First-principles data

Crystal & Case & Functional & Remark & Removal energy (at the easiest site found, with any ligands taken from the surface) [eV] \\
\hline
diamond(100)-(2×1) with each dimer atom capped by one H, plus 1.0 nm⁻² adsorbed HF & removal of one surface atom as CH2(g), 1.01 nm² surface cell & r2SCAN+rVV10 & not checked against measurements; a rebuilt layer, which a real surface needn't reach; an upper bound & 5.91 \\
β-Si3N4(0001) with 6.0 OH and 6.0 NH per nm², after adsorbing 2.7 HCl per nm² & removal of one surface atom as SiCl4(g), 1.50 nm² cell & rev-vdW-DF2//r2SCAN+rVV10 & not checked against measurements; a rebuilt layer, which a real surface needn't reach; an upper bound; the starting surface has a lower form & 4.62 \\
bare Ag(100) following oxygen adsorption, 0.8 × 10¹⁴ cm⁻² O added & removal of one surface atom as Ag(g), 1.33 nm² surface cell & r2SCAN+rVV10 & not checked against measurements; an upper bound & 3.75 \\
cubic-phase TaN (100) surface, bare before adsorption, with 10.4 × 10¹⁴ H atoms/cm² adsorbed & removal of one surface atom as NH3(g), 0.77 nm² surface cell & RPBE//r2SCAN+rVV10 & not checked against measurements; a rebuilt layer, which a real surface needn't reach; an upper bound; r2SCAN+rVV10's magnetism here may be an artefact; the slab may be too thin; the starting surface has a lower form & 1.88 \\
initially bare W(100), after adsorbing 7.5 F per nm² & removal of one surface atom as WF4(g), 0.80 nm² cell & RPBE//r2SCAN+rVV10 & not checked against measurements; an upper bound; r2SCAN+rVV10's magnetism here may be an artefact & 6.60 \\
initially bare tetragonal SrTiO3(001), SrO-ended, after adsorbing 14.9 HF per nm² & removal of one surface atom as H2O(g), 1.21 nm² cell & RPBE//r2SCAN+rVV10 & not checked against measurements; a rebuilt layer, which a real surface needn't reach; an upper bound & 0.41 \\
clean ZrN(100) surface after uptake of 19.1 O atoms/nm² & removal of one surface atom as ZrO2(g), 0.84 nm² surface cell & rev-vdW-DF2//r2SCAN+rVV10 & not checked against measurements; a rebuilt layer, which a real surface needn't reach; an upper bound; the slab may be too thin & 8.62 \\
clean HfN(100) surface after uptake of 19.6 F atoms/nm² & removal of one surface atom as HfF4(g), 0.81 nm² surface cell & r2SCAN+rVV10 & not checked against measurements; a rebuilt layer, which a real surface needn't reach; an upper bound; the slab may be too thin & 4.32 \\
OH-terminated Si(111) (one OH per top Si) with 2.6 OH per nm² replaced by Cl & removal of one surface atom as SiCl(g), 1.15 nm² surface cell & rev-vdW-DF2//r2SCAN+rVV10 & not checked against measurements; an upper bound & 5.67 \\
clean GaAs(110) surface after uptake of 3.0 H atoms/nm² & removal of one surface atom as AsH3(g), 1.35 nm² surface cell & RPBE//r2SCAN+rVV10 & not checked against measurements; an upper bound & 1.35 \\
clean GaN(10-10) surface after uptake of 8.1 F atoms/nm² & removal of one surface atom as GaF3(g), 0.99 nm² surface cell & rev-vdW-DF2//r2SCAN+rVV10 & not checked against measurements; a rebuilt layer, which a real surface needn't reach; an upper bound & 4.79 \\
bare Mo(211) following sulfur adsorption, 4.1 × 10¹⁴ cm⁻² S added & removal of one surface atom as Mo(g), 0.97 nm² surface cell & RPBE//r2SCAN+rVV10 & not checked against measurements; an upper bound; r2SCAN+rVV10's magnetism here may be an artefact & 6.23 \\
clean (001) surface of anatase TiO2 with 3.1 O nm⁻² exchanged for F at a ratio of 2 F per O & removal of one surface atom as TiF4(g), 1.28 nm² surface cell & r2SCAN+rVV10 & not checked against measurements; an upper bound; the starting surface has a lower form & 5.20 \\
initially bare Ru(10-10), after adsorbing 8.7 Cl per nm² & removal of one surface atom as RuCl3(g), 0.92 nm² cell & r2SCAN+rVV10 & not checked against measurements; an upper bound; its electronic state is in doubt; r2SCAN+rVV10's magnetism here may be an artefact & 7.95 \\
4H polytype SiC(11-20), adsorbed F coverage 11.2 nm⁻² on the initially clean surface & removal of one surface atom as SiF3(g), 1.07 nm² surface cell & RPBE//r2SCAN+rVV10 & not checked against measurements; a rebuilt layer, which a real surface needn't reach; an upper bound & 2.86 \\
hydroxyl-terminated MgO(111) slab with 13.1 bridging OH per nm², modified by substituting F for 9.8 OH per nm² & removal of one surface atom as MgF2(g), 0.92 nm² surface cell & rev-vdW-DF2//r2SCAN+rVV10 & not checked against measurements; an upper bound & 6.19 \\